DFT results

- zinc-blende GaAs in F-43m, vanadium (V, which isn't a vacancy) on Ga's site, charge 0, spin 1, about Td symmetry, nucleus: As with 3 Ga at 2.45 to 2.46 Å and 1 V at 2.47 Å, 2.47 Å from the atom with the most spin, mean of 4 alike: r²SCAN on HSE06 geometries ⁷⁵As NQCC -76.1 MHz, Voronoi spin population of the atom -0.048 electrons